* In2GaAlAs4 (Pm): HSE06 frequency of the highest optical mode at Γ in the computed cell 352.4 1/cm, energy relative to the composition-weighted average of In3AlAs4 and Ga3AlAs4 in their Amm2 forms 18.15 meV/atom
* Ca2SnSe2S (Imm2), +0.75% biaxial strain in the (001) plane: r2SCAN strain energy per atom 0.951 meV/atom, average in-plane stress (σxx + σyy)/2 (tensile > 0) 0.784 GPa
* K3NbO4 (Imm2): PBEsol (remark: doubtful) hole conductivity effective mass (directional harmonic mean) 3.735 mₑ
* K2Sb2STe2Se (P1): PBEsol formation enthalpy -0.57 eV/atom
* Rb2Ga2SeTe3 (C2): PBEsol minimum optical phonon frequency ω_min at the Γ point (imaginary modes negative) 28.79 1/cm, average electronic part of the relative permittivity 6.555, long-wavelength index of refraction (isotropic average) 2.560
* Ga3SiCN3 (Pm): r2SCAN calculated direct gap Eg,dir 3.039 eV
* MoTiSiGe3 (C2), -2.25% biaxial strain in the (010) plane: optB88-vdW near-Fermi-level density of states (DOS, window half-width ≈ 0.2 eV) 0.351 states/eV per atom, strain energy per atom 14.28 meV/atom, average in-plane stress (σxx + σyy)/2 (tensile > 0) -7.050 GPa
* Ta2WZrC4 (Cmmm): PBEsol (remark: without LO-TO splitting) highest optical phonon frequency at Γ 686 1/cm
* KSrSCl (R3m): PBEsol total (electronic + ionic) dielectric constant 7.6
* Al5C3N (P63mc), +2% biaxial strain in the (0001) plane: r2SCAN total (electronic + ionic) dielectric constant 15.1
* Hf3ZrO (Pm-3m): PBEsol compression modulus 146 GPa
* HfTiMoPd (P4mm): TM calculated band gap 0.00 eV
* Ti2AlC (R-3m), -1.5% biaxial strain in the (11-20) plane: HISS cell volume per atom 13.3 Å^3/atom
* Fe4HfSi3 (P4/mmm), -2% biaxial strain in the (001) plane: MS-PBEl (remark: doubtful: the average over energy may be far from the value at the Fermi level itself, and can even change the other way) near-Fermi-level density of states (DOS, window half-width ≈ 0.2 eV) 0.241 states/eV per atom
* MgTi2O4 spinel (Fd-3m), +3% biaxial strain in the (110) plane: WC near-Fermi-level density of states (DOS, window half-width ≈ 0.4 eV) 0.621 states/eV per atom
* Ga4P2AsSb (P3m1), -1% uniaxial strain along [1-100]: r2SCAN (remark: without LO-TO splitting) highest optical phonon frequency at Γ 368 1/cm